## tetragonal ordered Ta0.5Nb0.5W3 (P4/mmm), Ta_{Nb}⁰ center, supercell of 32 atoms
r2SCAN results
mean outward shift of the defect site's first shell of neighbours: 0.003 Å
largest shift of a host atom: 0.004 Å